PBEsol run on Zn8CdMgO10 [Cmmm] (remark: doubtful: it relaxed to a cell whose proportions differ from the given one's by over 8%) finished: energy of mixing from MgZn4O5 and CdZn4O5 in the I4/mmm structure = 9.390 meV/atom